Within r2SCAN+rVV10, PtHgCd₂ in Fm3̄m, No. 225 is found to have a total magnetic moment per atom of 0.00 Bohr magnetons per atom.